Within r2SCAN+rVV10, a neutral Xe interstitial in RaMnTeO6 [P312] (27-atom cell, from the pure elements) (remark: doubtful: it includes the strain energy of another functional's geometry) is found to have a formation energy of 4.24 eV.
Within OFR2, a Ga_Al center in trigonal Al2Ti8C3N3 [#164] (doped with 25% gallium) is found to have a density of states within about 0.4 eV of the Fermi level of 0.326 states/eV per atom.